Calculated properties

Calculations on monoclinic BaAg₂SnSe₂S₂ (space group #5) with r2SCAN and r2SCAN+rVV10 yield a refractive index with the optical electric field at polar angle 51° from the z-axis and azimuthal angle 0° from the x-axis of 2.431, an index of refraction for b-polarized light of 2.607 and an index of refraction for c-polarized light of 2.695.
Calculations on triclinic CAs₂O₅ (space group #1) with r2SCAN yield a powder d_eff of 2.63 pm/V, a maximum second-order NLO coefficient d for co-polarized fundamental and SH waves of 5.38 pm/V and a Miller coefficient of 0.221 pm/V.
Calculations on tetragonal CuInSiTe₄ (space group #82) with r2SCAN+rVV10 and r2SCAN (remark: signs depend on the cell's orientation) yield a piezo constant e14 of 0.07 C/m², a piezo constant e15 of 0.06 C/m², a piezo constant e31 of 0.10 C/m² and a piezo constant e36 of 0.17 C/m².
With r2SCAN+SOC, we obtain for holes in Rh2O3 (space group Pbcn) (remark: The undoped crystal's own electrons and holes change the coefficient by 10 μV/K or more up to 10¹⁸ per cm³ at 600 K and up to 10¹⁹ at 900 K, and the second set's often at heavier doping and lower temperature too. Those values, of which some even have their sign reversed, hang on the gap, and on giving electrons and holes the same relaxation time. r2SCAN usually makes a gap too narrow. HSE06 gives these bands a gap of 2.53 eV) a thermoelectric power (TEP) at room temperature with doping of 1e+18 per cubic centimetre of 716 μV/K, a thermoelectric power (TEP) at room temperature with doping of 1e+19 per cubic centimetre of 518 μV/K, a thermoelectric power (TEP) at room temperature with doping of 1e+20 per cubic centimetre of 326 μV/K and a thermoelectric power (TEP) at room temperature with doping of 1e+21 per cubic centimetre of 164 μV/K.
Calculations on holes in the valence band of orthorhombic CdSnSbP (space group #24) with HSE06+SOC yield a thermoelectric power (TEP) at 900 K with doping of 1e+18 per cubic centimetre of -65 μV/K, a thermoelectric power (TEP) at 900 K with doping of 1e+19 per cubic centimetre of 305 μV/K, a thermoelectric power (TEP) at 900 K with doping of 1e+20 per cubic centimetre of 214 μV/K and a thermoelectric power (TEP) at 900 K with doping of 1e+21 per cubic centimetre of 98 μV/K.
With r2SCAN, we obtain for cubic SrZr₃O₄F₆ (space group #225) (temp. 600 K) a median MFP of heat-carrying phonons of 5.9 nm, a median velocity of the phonons responsible for heat conduction of 2.8 km s⁻¹ and a median lifetime of the phonons responsible for heat conduction of 2.5 ps.
Calculations on Ni2TiO4 (space group Fd-3m) with r2SCAN+U yield a magnetic polarization J of 0.64 T.
Calculations on Zr5Sn3N (space group P63/mcm) with PBEsol+SOC yield a resistivity at room temperature with current parallel to a of 93 μΩ·cm and a resistivity ρ_c at room temperature of 45 μΩ·cm.